Crystal  Space group  System  Theory  Result
Ti5Ru4In  P4/mmm  -  DFT-r2SCAN  450 nm reflectance 61 %; 550 nm reflectance 59 %; 633 nm reflectance 57 %; 650 nm reflectance 57 %
Zn4In  Cmcm, No. 63  -  DFT-r2SCAN  DOS at EF 0.32 per eV per atom
Ni2AuGa2  P4/mbm, No. 127  -  DFT-r2SCAN  first-neighbor distance r(Ni–Ga) 2.46 Å; first-neighbor distance r(Au–Ga) 2.65 Å
SbBO3  C2/c  121Sb Mössbauer spectrum  r2SCAN+rVV10  Sb IS vs. InSb -4.51 mm/s; antimony nuclear quadrupole coupling e²Qq 15.66 mm/s; electric field gradient (EFG) Vzz at antimony nuclei -35.7 ×10²¹ V/m²; EFG asymmetry (Sb) 0.21